Calculated properties

InF₃ (01-12) surface, reaction In* + 3 F* + DME(g) → In vacancy + InF3(DME)(g) (DME = 1,2-dimethoxyethane) at a top In atom (originally bonded to 6 F), 1.17 nm² supercell / r2SCAN+rVV10 (remark: not checked against measurements) / overall ΔE per removed atom 3.28 eV
MgF₂ in its bulk form in P42/mnm, etch reaction MgF2(s) + 2 NMe3(g) → MgF2(NMe3)2(g) / rev-vdW-DF2//r2SCAN+rVV10 (remark: only r2SCAN+rVV10 has a lab check's verdict) / overall ΔE per removed atom 1.53 eV
ScF₃ in its bulk form in Pm-3m, etch reaction ScF3(s) + CH3SH(g) → ScF2(SCH3)(g) + HF(g) / rev-vdW-DF2//r2SCAN+rVV10 (remark: only r2SCAN+rVV10 has a lab check's verdict) / overall ΔE per removed atom 4.19 eV
ZrF₄ in amorphous form, reaction Zr* + 4 F* + 4 CH4(g) → Zr vacancy + Zr(CH3)4(g) + 4 HF(g) at a top Zr atom (originally bonded to 6 F), 1.39 nm² supercell / RPBE//r2SCAN+rVV10 (remark: r2SCAN+rVV10 missed its lab check on which materials etch; one site of one small amorphous model) / overall ΔE per removed atom 11.11 eV